Computed values

Q: What does r²SCAN+U give for ordered Rb1.5Li0.5PuO3 (space group C2/m)?
A: The magnetisation is 0.45 T.

Task: estimate the r²SCAN+U result for Tl2PbUBr8 (space group P-1).
Answer: magnetisation 0.050 T

Q: What does r2SCAN give for CeO6PaSr2 (space group P2_1/c)?
A: The magnetisation is 0.071 T.

Q: What does r2SCAN give for Ni3Ru2Pt4 (space group C2/m)?
A: The magnetisation is 0.45 T and the spin polarisation at Fermi level is 4 %.